DFT results

According to DFT-PBEsol, WMo2N3 [C2/m] (C2/m order with 33% unlike pairs) has a DOS near E_F (about ±0.4 eV) of 0.452 states/eV per atom.
At the DFT (r2SCAN) level, Y5Si3C [P63/mcm] (+3.6% uniaxial strain along [1-100], other dimensions held) (remark: doubtful: the average over energy may be far from the value at the Fermi level itself, and can even change the other way) shows a DOS near E_F (about ±0.4 eV) of 0.505 states/eV per atom.
According to DFT-PBE, orthorhombic perovskite NbO₃Sr (strained +2.4% in shear between [010] and [100]) has a DOS near E_F (about ±0.4 eV) of 0.271 states/eV per atom, an E(ε) − E(0) of 1.602 meV/atom and a stress in shear of 1.576 GPa.
According to DFT (r2SCAN), ordered Ta₁.₅Nb₀.₅C [Cm] has a DOS near E_F (about ±0.4 eV) of 0.271 states/eV per atom and an energy relative to the P2/m ordering of -0.063 meV/atom.